Simulation summary

formula & symmetry & system & theory & calculated band gap E$_{g}$ [eV] \\
\hline
Al2 N7 Sc5 & C2/m, No. 12 & under biaxial strain of -0.5% in the (001) plane & PBEsol & 0.3 \\